First-principles data

With DFT (PBE), we obtain for a Si_Bi center in a sheet of Bi2Te3 (x_Si = 7.14%) an electron affinity (EA) of 4.9 eV.

Calculations on a (001) thin film of CsI (approximately 12 Å thick, with Ag on the outermost Cs sites) with rSCAN yield an electron affinity (EA) of 5.5 eV.

With DFT (PBE), we obtain for a 6H-ZnS(10-10) slab (11.1 Å thick layer) an electron affinity (EA) of 4.2 eV. Experimentally, ZnS (phase not stated) has an electron affinity of 3.9 eV (300 K).

Calculations on a two-dimensional crystal of InBiSb2Te6 (Cm) (1L) with DFT-LDA (remark: doubtful) yield an electron affinity (EA) of 4.9 eV.

Calculations on a two-dimensional crystal of CdI2-type MgI2 (3L) with r2SCAN+D3(BJ) yield an electron affinity (EA) of 2.5 eV.

With HSE06 hybrid DFT, we obtain for a sheet of CrBr3 (R-3) (1 layer) an electron affinity (EA) of 4.4 eV.

With DFT-LDA, we obtain for a beta-Si3N4(0001) slab (P6_3/m) (4.4 Å thick layer) an electron affinity (EA) of 4.9 eV. In the lab, Si3N4 (amorphous) shows an electron affinity of 2.1 eV.

With PBE0@PBE, we obtain for a (100) slab of stishovite (SiO2) (10.6 Å thick layer) an electron affinity (EA) of 3.1 eV. In the lab, SiO2 (amorphous) shows an electron affinity of 0.9 eV (300 K, approximate).

With revTPSS, we obtain for a CuSrBaO2Br(11-20) slab (R3m) (8.2 Å thick layer) an electron affinity (EA) of 1.2 eV.

Calculations on a two-dimensional crystal of InSbSe2Te with r2SCAN meta-GGA (remark: doubtful) yield an electron affinity (EA) of 5.0 eV.

Calculations on a CsGeBr2Cl(010) slab (Cm) (4.0 Å thick layer) with DFT (PBE) yield an electron affinity (EA) of 2.5 eV.

Calculations on an Al3NPAs(11-20) slab (P3m1) (3.7 Å thick layer) with HSEsol yield an electron affinity (EA) of 3.6 eV.

With HSE06@PBE, we obtain for an AlGaInAs3(11-20) slab (P3m1) (4.1 Å thick layer) an electron affinity (EA) of 3.3 eV.

With DFT (PBEsol), we obtain for a NiRb2F6(110) slab (Fm-3m) (5.9 Å thick layer) an electron affinity (EA) of 5.9 eV.

With DFT (PBEsol), we obtain for a monoclinic HfO2(010) slab (7.7 Å thick layer) an electron affinity (EA) of 1.8 eV. In experiments on HfO2 (phase not stated), the electron affinity is 2.5 eV.

With PW91, we obtain for the (001) surface of Li2HOI (Pnma) (13.0 Å film) an electron affinity (EA) of 2.0 eV.

With PBE+D3(BJ), we obtain for a B1 LiCl(110) slab (7.2 Å thick layer) an electron affinity (EA) of 1.6 eV.

Calculations on a Zn2BeS2Se(010) slab (Imm2) (16.7 Å thick layer) with DFT (PBE) yield an electron affinity (EA) of 3.2 eV.

Calculations on the (11-20) surface of CdZn2Te3 (P3m1) (4.3 Å film) with DFT-LDA yield an electron affinity (EA) of 3.4 eV.

Calculations on Sb substituting for P in a sheet of P (under +0.8% of biaxial strain in its plane, 3.12% Sb) with DFT (PBE) (remark: doubtful) yield an electron affinity (EA) of 4.0 eV.

With DFT (PBEsol), we obtain for an AlInN2(110) slab (I-42d) (6.7 Å thick layer) an electron affinity (EA) of 4.4 eV.

With r2SCAN meta-GGA, we obtain for a two-dimensional crystal of AlBN2 an electron affinity (EA) of 1.6 eV.

With DFT (PBE), we obtain for a C_P center (site 2 of 3) in a sheet of SiP (1 out of 18) an electron affinity (EA) of 5.2 eV.

Calculations on an Al4GaP5(100) slab (I-4) (8.7 Å thick layer) with DFT (PBE) yield an electron affinity (EA) of 4.8 eV.

With revPBE, we obtain for the (100) surface of CdBiS2Br (C2/m) (13.2 Å film) an electron affinity (EA) of 4.1 eV.

With DFT (PBEsol), we obtain for a two-dimensional crystal of WSe2 an electron affinity (EA) of 3.5 eV.

With DFT (PBEsol), we obtain for a sheet of Hf3ZrSe8 (P2/m) (2 layers) an electron affinity (EA) of 5.2 eV.

Calculations on a BaSb2O6(11-20) slab (P-31m) (8.1 Å thick layer) with r2SCAN meta-GGA yield an electron affinity (EA) of 4.4 eV.

Calculations on a (110) thin film of ZnCdTe2 (approximately 9 Å thick, with S on the outermost Te sites) with DFT (PBEsol) yield an electron affinity (EA) of 4.5 eV.

Calculations on an Al5P3As2(100) slab (Imm2) (5.9 Å thick layer) with PBE+D3(BJ) yield an electron affinity (EA) of 5.0 eV.

Calculations on an Al2GaN3(11-20) slab (P-3m1) (8.7 Å thick layer) with DFT-LDA yield an electron affinity (EA) of 4.4 eV.

With DFT (PBE), we obtain for a gamma-AlH3(010) slab (3.7 Å thick layer) an electron affinity (EA) of 2.9 eV.